First-principles data

We ran hybrid DFT (HSE06) on Mo3FrO8 (P-3m1, no. 164) and found that its computed direct gap Eg^dir is 2.40 eV. When CaCuGa2Al (I-4m2) is calculated with DFT (r2SCAN), the 3d orbital population per Cu atom (occupied states) is 9.7, the centre of gravity of the occupied Cu 3d states with respect to the Fermi energy is -3.09 eV, the 4s orbital population per Ga atom (occupied states) is 1.2, the centre of gravity of the occupied Ga 4s states with respect to the Fermi energy is -6.77 eV, the 4p orbital population per Ga atom (occupied states) is 2.7 and the centre of gravity of the occupied Ga 4p states with respect to the Fermi energy is -2.62 eV. We ran r2SCAN+rVV10 on Sn3SrSb4 (Pnma, no. 62) and found that its density of states at the Fermi level is 0.022 per eV per atom. We ran DFT (r2SCAN) on Ni2CuB (C2/m) and found that its Vzz(Cu) is 1.06 ×10²¹ V/m², its EFG asymmetry parameter η at the Cu site is 0.67, its Cu NQCC (absolute value) is 5.65 MHz, its highest Cu NQR frequency is 3.03 MHz, its Vzz(B) is 0.22 ×10²¹ V/m² and its EFG asymmetry parameter η at the B site is 0.03. We ran r2SCAN+rVV10 on TbGdRb2Te4 (P-3m1, no. 164) and found that its electron DOS mass mde is 1.1 m_e, its conduction-band effective DOS at room temperature is 2.8e+19 cm^-3, its energy of the next same-spin conduction band above the lowest conduction band is 0.01 eV, its hole mass is 0.64 m_e, its effective hole mass for density of states calculations is 1.7 m_e and its effective density of states in the valence band at room temperature is 5.7e+19 cm^-3. We ran DFT (r2SCAN) on InZr3Sc (Cmcm, no. 63) and found that its minimum Zr–In interatomic distance is 3.10 angstrom, its minimum Sc–Sc interatomic distance is 3.12 angstrom and its minimum Zr–Zr interatomic distance is 3.12 angstrom. When MoW3Te2Se6 (P-6m2, no. 187) is calculated with hybrid DFT (HSE06), the computed VBM–CBM gap is 1.12 eV. We ran r2SCAN+rVV10 shifted to the HSE06 gap on LaCm3O4Br4 (Amm2, no. 38) and found that its direct absorption onset at α = 1 μm⁻¹ is 5.47 eV, its computed absorption onset relative to the band gap is 0.09 eV, its direct absorption onset at α = 10 μm⁻¹ is 5.69 eV, its absorption coefficient at 589 nm from direct transitions is 0.00 per μm and its η_max of an ideal 0.5 μm thick solar cell (direct transitions only) is 0.0 %. When ZrMgSc2C (P4/mmm, no. 123) is calculated with DFT (r2SCAN), the 3d orbital population per Sc atom (occupied states) is 1.8, the centre of gravity of the occupied Sc 3d states with respect to the Fermi energy is -1.34 eV, the 4d orbital population per Zr atom (occupied states) is 3.2, the centre of gravity of the occupied Zr 4d states with respect to the Fermi energy is -1.40 eV, the 2p orbital population per C atom (occupied states) is 3.5 and the centre of gravity of the occupied C 2p states with respect to the Fermi energy is -2.57 eV. We ran DFT (r2SCAN) on Cu4La4K2S9 (C2/m, no. 12) and found that its Vzz(K) is -0.66 ×10²¹ V/m², its EFG asymmetry parameter η at the K site is 0.32, its K NQCC (absolute value) is 0.959 MHz and its highest K NQR frequency is 0.487 MHz. When ZrCsPS5 (P-1, no. 2) is calculated with r2SCAN+rVV10, the Bader volume averaged over Cs sites is 37.0 Å3, the Bader volume averaged over Zr sites is 12.7 Å3, the Bader volume averaged over P sites is 10.0 Å3 and the Bader volume averaged over S sites is 32.2 Å3. We ran DFT (r2SCAN) on Nb3O2Cl5 (Pnnm, no. 58) and found that its E_form is -1.96 eV atom⁻¹.